Calculated properties

compound	space group	theory	remark	result
ScBN2	P4/mmm	PBE	-	elastic stiffness constant C13 132.4 GPa; elastic stiffness constant C33 334.4 GPa; elastic stiffness constant C44 108.5 GPa
NiAg	R-3m	MACE-MPA-0 (machine-learned potential)	without LO-TO splitting	top zone-centre optical mode 211 1/cm